DFT results

NpTl₄Se₄ (space group C2/m) by r2SCAN+rVV10 shifted to the HSE06 gap => long-wavelength limit of the optical refractive index n∞ 2.98, ε_inf 8.86, index of refraction n for 589 nm light 3.36, optical birefringence (λ → ∞) 0.066, birefringence (λ = 589 nm) 0.073, direct absorption onset at α = 1 μm⁻¹ 1.82 eV
Ti6Co5Zn (space group Immm) by r2SCAN => formation energy -0.35 eV per atom
PdIrRe₆ (space group P6̄m2) by r2SCAN => dip position in the reflection spectrum 530 nm, reflectance at the dip 54 %
Y2S6O21 (space group P-1) by r2SCAN shifted to the HSE06 gap => refractive index at 589 nm for light polarized at 34° to a 1.64, principal refractive index at 589 nm (axis inclined 28° to c) 1.64, principal refractive index at 589 nm (17° from b) 1.66
C₂H₅ClN₄ (space group P2₁/c) by r2SCAN+rVV10 => effective hole mass parallel to b 2.3 m_e, effective mass of holes in a direction inclined at 19° to [101] 6.6 m_e
ordered Hf₀.₅Ti₀.₅Zn₂ (space group Pmmm) by r2SCAN => elastic tensor component C44 83.5 GPa, elastic tensor component C55 76.8 GPa, elastic tensor component C66 78.6 GPa
Ni₂Ba₂Ge (space group R3̄m) by r2SCAN+rVV10 => ε2^inter(0.5 eV) 44, ε2^inter(0.75 eV) 19, ε2^inter(1 eV) 13, ε2^inter(1.25 eV) 14, ε2^inter(1.5 eV) 13, ε2^inter(2 eV) 10
Ir₅Mg₂SiB₂ (space group P4/mbm) by r2SCAN => ε2^inter(3 eV) 12, ε2^inter(5 eV) 11